Computed values

At the HSE06 level, K$_2$BaNiV$_2$O$_8$ in P$\bar{3}$m1 shows a computed E$_g$ (direct) of 5.12 eV and a computed band gap in the presence of spin-orbit coupling of 5.04 eV.
According to HSE06, Be3SiAs2Te2 in Pmma has a computed E$_g$ (direct) of 0.96 eV and a computed band gap in the presence of spin-orbit coupling of 0.84 eV.
At the HSE06 level, CsGaOCl$_2$ in Pbcm shows a computed E$_g$ (direct) of 5.51 eV, a computed band gap in the presence of spin-orbit coupling of 5.51 eV, a crystallographic density D$_x$ of 3.43 g/cc and a formation energy ΔE$_{cp}$ relative to the most competing phases of 51 meV per atom.
According to HSE06, Be4Se3S in P-43m has a computed E$_g$ (direct) of 3.43 eV, a computed band gap in the presence of spin-orbit coupling of 3.30 eV, a crystallographic density D$_x$ of 3.88 g/cc and a formation energy ΔE$_{cp}$ relative to the most competing phases of 12 meV per atom.